First-principles data

Compound & Space group & Case & Method & Remark & Result \\
\hline
Zr2NbCN2 & P-3m1 & (10-10)-oriented surface, 11.1 Å slab & r2SCAN & - & DOS within ~0.2 eV of EF 0.371 states/eV per atom \\
Pd4Au5 & I4/mmm & (100)-oriented surface, 8.5 Å slab & MS0 & - & DOS within ~0.2 eV of EF 0.970 states/eV per atom \\
Ba3In2Ge2 & Immm & (100)-oriented surface, 8.9 Å slab & WC & - & DOS within ~0.2 eV of EF 0.854 states/eV per atom \\
Pt3Ag2 & P-3m1 & - & SOGGA & - & DOS within ~0.2 eV of EF 0.870 states/eV per atom \\
LaIrGeN & - & thin film exposing the (100) face, roughly 10 angstroms thick, using the ordered phase's crystallographic axes, outermost iridium atoms replaced by cobalt & HSE06 & doubtful: the cells may be in different spin or electronic states, so their differences needn't come from the stated change & DOS within ~0.2 eV of EF 0.199 states/eV per atom; spin polarisation of the electronic states near the Fermi level 18.56 %; highest spin moment of any atom 1.470 Bohr magnetons \\
Co2Te2ClBr & Pmm2 & nanosheet, 2 layers thick & r2SCAN & - & DOS within ~0.2 eV of EF 0.315 states/eV per atom; highest spin moment of any atom 0.362 Bohr magnetons \\
Nb5Mo & Cmmm & (010)-oriented surface, 20.5 Å slab & PBEsol & - & DOS within ~0.2 eV of EF 1.145 states/eV per atom \\
La2PTe & R3m & (11-20)-oriented surface, 12.7 Å slab & BEEF-vdW & - & DOS within ~0.2 eV of EF 0.618 states/eV per atom \\
V2PtSi2 & P4/mbm & - & HSE06 & - & DOS within ~0.2 eV of EF 0.549 states/eV per atom \\
Sc4PdAg3 & P4/mmm & (110)-oriented surface, 4.7 Å slab & HSE06 & - & DOS within ~0.2 eV of EF 0.786 states/eV per atom \\
Zr2Ni4ZnAl & P-3m1 & - & MS-B86bl & - & DOS within ~0.2 eV of EF 0.683 states/eV per atom \\
Cu2Ge & P4/nmm & (001)-oriented surface, 11.9 Å slab & r2SCAN & doubtful & DOS within ~0.2 eV of EF 0.388 states/eV per atom \\
Sc5GeTe5 & C2/m & (100)-oriented surface, 18.1 Å slab & HISS & - & DOS within ~0.2 eV of EF 0.310 states/eV per atom \\
Co2NiGa3 & P4/mmm & - & r2SCAN+rVV10 & - & DOS within ~0.2 eV of EF 0.448 states/eV per atom \\
Y3ScIn4 & - & thin film exposing the (110) face, ~10 Å thick, outermost In replaced by Al & r2SCAN & - & DOS within ~0.2 eV of EF 0.634 states/eV per atom \\
Sr2CuO2ClI & I4mm & (100)-oriented surface, 4.0 Å slab & HSE06 & - & DOS within ~0.2 eV of EF 0.117 states/eV per atom \\
Co5Ni2 & C2/m & - & r2SCAN+rVV10 & - & DOS within ~0.2 eV of EF 0.825 states/eV per atom; spin polarisation of the electronic states near the Fermi level -66.63 %; highest spin moment of any atom 1.958 Bohr magnetons \\
Sc2Cr2CSi2 & C2/m & (100) surface, 12.7 Å film & LDA & - & DOS within ~0.2 eV of EF 0.604 states/eV per atom; spin polarisation of the electronic states near the Fermi level 12.78 %; highest spin moment of any atom 2.804 Bohr magnetons \\
IrCo4Ni3 & P3m1 & (11-20)-oriented surface, 3.8 Å slab & PBEsol & - & DOS within ~0.2 eV of EF 1.508 states/eV per atom; spin polarisation of the electronic states near the Fermi level -58.19 %; highest spin moment of any atom 1.973 Bohr magnetons \\
Mn5Ge & - & thin film exposing the (100) face, ~7 Å thick, outermost Mn replaced by Fe & r2SCAN & - & DOS within ~0.2 eV of EF 0.772 states/eV per atom; spin polarisation of the electronic states near the Fermi level -25.58 %; highest spin moment of any atom 3.781 Bohr magnetons \\
Ba2LaO3 & Immm & (001)-oriented surface, 11.5 Å slab & BEEF-vdW & - & DOS within ~0.2 eV of EF 0.365 states/eV per atom \\
Ti3Ru3Ni2Al2 & Amm2 & - & r2SCAN & - & DOS within ~0.2 eV of EF 0.590 states/eV per atom \\
CoNi2Cu & P4/mmm & (110)-oriented surface, 3.5 Å slab & PBEsol & - & DOS within ~0.2 eV of EF 1.218 states/eV per atom; spin polarisation of the electronic states near the Fermi level -70.78 %; highest spin moment of any atom 1.898 Bohr magnetons \\
Nb2In5 & P4/mbm & (100)-oriented surface, 10.0 Å slab & HSE12s+SOC & - & DOS within ~0.2 eV of EF 0.617 states/eV per atom \\